{"formula": "MnPdTe₂", "sg": "R3m", "case": "2D sheet, 1-layer slab", "xc": "r²SCAN+rVV10", "average nearest-neighbor distance [Å]": 2.675, "distance between the outermost atomic planes [Å]": 3.978, "lattice parameter a [Å]": 4.090}
{"formula": "ZrW₂MoN₂(110) surface", "sg": "P4mm", "case": "4.3 Å thin film", "xc": "DFT (r2SCAN)", "average nearest-neighbor distance [Å]": 2.089, "distance between the top and bottom atomic planes of the slab [Å]": 2.509, "minimum interatomic distance [Å]": 2.034}
{"formula": "Y₆AsSb₅(010) surface", "sg": "C2/m", "case": "12.8 Å thin film", "xc": "DFT (r2SCAN)", "average nearest-neighbor distance [Å]": 2.986, "distance between the top and bottom atomic planes of the slab [Å]": 11.22, "minimum interatomic distance [Å]": 2.820}
{"formula": "CoCu(10-11) surface", "sg": "R-3m", "case": "4.3 Å thin film", "xc": "DFT (PBEsol)", "average nearest-neighbor distance [Å]": 2.385, "distance between the top and bottom atomic planes of the slab [Å]": 3.488, "minimum interatomic distance [Å]": 2.342}